DFT results

Al₃Ag₃Co₂ [P4/mmm] by PBEsol+SOC => density of states within about 0.2 eV of the Fermi level 0.483 states/eV per atom, largest spin moment on one atom 0.494 μB, largest orbital moment on one atom, in size 0.026 μB